dissociative attachment process e + CrOCl₂ → O⁻ + CrCl₂ in the gas phase | ωB97M-V//ωB97X-D3(BJ) (remark: not checked against measurements; unsure, as CCSD(T) disagrees) | thermochemical threshold Eth(0 K) 2.91 eV
the gas-phase dissociative ionization e⁻ + GaMe2(NiPr2) → GaMe(NiPr2) + CH3⁺ + 2 e⁻ | B2GP-PLYP-D3(BJ)//ωB97X-D3(BJ) (remark: not checked against measurements) | thermochemical threshold Eth(0 K) 12.99 eV
dissociative electron capture by InCl(OH)₂ in the gas phase giving InCl(OH) + OH⁻ | B2GP-PLYP-D3(BJ)//ωB97X-D3(BJ) (remark: not checked against measurements) | thermochemical threshold Eth(0 K) 1.73 eV
the gas-phase dissociative electron attachment e⁻ + SiFCl → SiF⁻ + Cl | B2GP-PLYP-D3(BJ)//ωB97X-D3(BJ) (remark: not checked against measurements) | thermochemical threshold Eth(0 K) 3.81 eV
the gas-phase dissociative electron attachment e⁻ + AlHPh → AlH + Ph⁻ | r2SCAN-D4//ωB97X-D3(BJ) (remark: not checked against measurements) | thermochemical threshold Eth(0 K) 1.66 eV
the gas-phase ion-pair formation e⁻ + CH2ClCH2Cl → CH2Cl⁺ + CH2Cl⁻ + e⁻, parent molecule: 1,2-dichloroethane | ωB97M-V//ωB97X-D3(BJ) (remark: not checked against measurements) | thermochemical threshold Eth(0 K) 11.68 eV
the gas-phase ion-pair formation e⁻ + SiCl3(NH2) → SiCl3⁺ + NH2⁻ + e⁻ | ωB97M-V//ωB97X-D3(BJ) (remark: not checked against measurements) | thermochemical threshold Eth(0 K) 11.82 eV
gas-phase dissociative electron attachment e⁻ + In(Me-amd) → In⁻ + Me-amd, Me-amd: N,N'-dimethylacetamidinato | ωB97M-V//ωB97X-D3(BJ) (remark: not checked against measurements; an atom's spin-orbit lowering may be too small) | thermochemical threshold Eth(0 K) 2.97 eV
the gas-phase dissociative ionization e⁻ + Ir(hfac) → Ir⁺ + hfac + 2 e⁻, hfac: hexafluoroacetylacetonato | PBE0-D3(BJ)//ωB97X-D3(BJ) (remark: not checked against measurements; includes a large, rough spin-orbit shift; a ground state's spin is unsure) | thermochemical threshold Eth(0 K) 12.30 eV
e + C₆F₆ → F + C₆F₅+ + 2e (dissociative ionization, gas phase), parent molecule: hexafluorobenzene | r2SCAN-D4//ωB97X-D3(BJ) (remark: a ground state's spin is unsure) | thermochemical threshold Eth(0 K) 14.46 eV
the gas-phase dissociative electron attachment e⁻ + Sb(NMe2) → Sb + NMe2⁻ | r2SCAN-D4//ωB97X-D3(BJ) (remark: not checked against measurements; a ground state's spin is unsure) | thermochemical threshold Eth(0 K) 1.38 eV
gas-phase reaction e + SeO₂F₂ → SeO₂F⁺ + F + 2e with rearrangement of the fragment ion | r2SCAN-D4//ωB97X-D3(BJ) (remark: not checked against measurements) | thermochemical threshold Eth(0 K) 14.18 eV
gas-phase ion-pair formation e⁻ + Mo(NtBu)2(NH2)2 → Mo(NtBu)2(NH2)⁺ + NH2⁻ + e⁻ | r2SCAN-D4//ωB97X-D3(BJ) (remark: not checked against measurements) | thermochemical threshold Eth(0 K) 9.49 eV
gas-phase dissociative electron attachment e⁻ + TMDSO → (CH3)2SiHOSiH(CH2)CH3 + H⁻, parent molecule: 1,1,3,3-tetramethyldisiloxane | ωB97M-V//ωB97X-D3(BJ) (remark: not checked against measurements) | thermochemical threshold Eth(0 K) 3.56 eV
dissociative attachment process e + BHFCl → H⁻ + BFCl in the gas phase | B2GP-PLYP-D3(BJ)//ωB97X-D3(BJ) (remark: not checked against measurements) | thermochemical threshold Eth(0 K) 3.95 eV
the gas-phase ion-pair formation e⁻ + n-C4F9 → n-C3F7⁺ + CF2⁻ + e⁻, parent molecule: nonafluorobutyl radical | r2SCAN-D4//ωB97X-D3(BJ) (remark: not checked against measurements) | thermochemical threshold Eth(0 K) 11.11 eV
gas-phase ion-pair formation e⁻ + MeNH2 → NHMe⁺ (rearranged) + H⁻ + e⁻, parent molecule: methylamine | B2GP-PLYP-D3(BJ)//ωB97X-D3(BJ) (remark: not checked against measurements) | thermochemical threshold Eth(0 K) 9.57 eV
the gas-phase dissociative electron attachment e⁻ + PH2(NEtMe) → PH2 + NEtMe⁻ | ωB97M-V//ωB97X-D3(BJ) (remark: not checked against measurements) | thermochemical threshold Eth(0 K) 2.23 eV
H⁻ formation from gaseous SiHFI by electron-induced ion-pair dissociation, leaving SiFI⁺ | r2SCAN-D4//ωB97X-D3(BJ) (remark: not checked against measurements) | thermochemical threshold Eth(0 K) 10.68 eV
Br-loss channel forming CF⁻ in DEA to gaseous CFBr | PBE0-D3(BJ)//ωB97X-D3(BJ) (remark: not checked against measurements) | thermochemical threshold Eth(0 K) 2.18 eV
gas-phase electron-impact dissociative ionization BOF + e⁻ → O⁺ + BF + 2e⁻ | ωB97M-V//ωB97X-D3(BJ) (remark: not checked against measurements; unsure, as CCSD(T) disagrees) | thermochemical threshold Eth(0 K) 21.14 eV
gas-phase electron-impact dissociative ionization SF₃ + e⁻ → F⁺ + SF₂ + 2e⁻ | ωB97M-V//ωB97X-D3(BJ) (remark: not checked against measurements) | thermochemical threshold Eth(0 K) 19.88 eV
Cl-loss channel forming CHFCl⁻ in DEA to gaseous CHFCl₂ | r2SCAN-D4//ωB97X-D3(BJ) (remark: not checked against measurements) | thermochemical threshold Eth(0 K) 2.35 eV
dissociative electron capture by gaseous HSCH₂CH₂SH to form atomic hydrogen and HSCHCH₂SH⁻ (a loose cluster of fragments), parent molecule: 1,2-ethanedithiol | r2SCAN-D4//ωB97X-D3(BJ) (remark: not checked against measurements) | thermochemical threshold Eth(0 K) 1.31 eV
gas-phase electron-impact dissociative ionization H₂O₂ + e⁻ → H⁺ + HO₂ + 2e⁻, parent molecule: hydrogen peroxide | B2GP-PLYP-D3(BJ)//ωB97X-D3(BJ) (remark: this method's mean absolute error is over its lab check's limit) | thermochemical threshold Eth(0 K) 17.12 eV
dissociative attachment process e + CH₃CF₃ → H⁻ + CF₃CH₂ in the gas phase, parent molecule: 1,1,1-trifluoroethane | r2SCAN-D4//ωB97X-D3(BJ) (remark: not checked against measurements) | thermochemical threshold Eth(0 K) 3.59 eV
gas-phase DEA channel SiF₂(NiPr₂) + e⁻ → SiF₂⁻ + NiPr₂ | PBE0-D3(BJ)//ωB97X-D3(BJ) (remark: not checked against measurements) | thermochemical threshold Eth(0 K) 1.62 eV
electron-induced ion-pair dissociation of gaseous Fe(C₂H₄)(CO)₄ into C₂H₄⁺ and Fe(CO)₄⁻ | B2GP-PLYP-D3(BJ)//ωB97X-D3(BJ) (remark: not checked against measurements; the double hybrid and the other functionals disagree; spin-contaminated) | thermochemical threshold Eth(0 K) 10.80 eV
Cl⁻ formation from gaseous GaCl(OH₂) by electron-induced ion-pair dissociation, leaving Ga(OH₂)⁺ | CCSD(T)//ωB97X-D3(BJ) (remark: not checked against measurements) | thermochemical threshold Eth(0 K) 6.42 eV
dissociative electron capture by Mn(OAc)₂ in the gas phase giving Mn(OAc) + OAc⁻ | B2GP-PLYP-D3(BJ)//ωB97X-D3(BJ) (remark: not checked against measurements) | thermochemical threshold Eth(0 K) 1.67 eV
gas-phase dissociative electron attachment e⁻ + Ti(C5Me5) → Ti + C5Me5⁻ | ωB97M-V//ωB97X-D3(BJ) (remark: not checked against measurements; a ground state's spin is unsure) | thermochemical threshold Eth(0 K) 1.87 eV
the gas-phase dissociative ionization e⁻ + TiOF → TiF⁺ + O + 2 e⁻ | PBE0-D3(BJ)//ωB97X-D3(BJ) (remark: not checked against measurements) | thermochemical threshold Eth(0 K) 13.55 eV